DFT results

## ZnRh2Mo in I4/mmm, on the lattice of TaRh2Zn
M11-L results
DOS within ~0.2 eV of E_F: 0.897 states/eV per atom
average Fermi velocity: 2.394 10⁵ m/s

## CuRhAs in F-43m
LDA (VWN) results
DOS within ~0.2 eV of E_F: 0.645 states/eV per atom
average Fermi velocity: 6.013 10⁵ m/s

## Mn2V3TaTi4 in Amm2, +2% uniaxial strain along [100]
HSE06 results
DOS within ~0.2 eV of E_F: 0.675 states/eV per atom
energy difference ΔE with respect to the unstrained lattice: 3.532 meV per atom
σ_uniaxial (tensile > 0): 3.459 GPa

## SnPt6Mg in P4/mmm
LDA results
DOS within ~0.2 eV of E_F: 0.665 states/eV per atom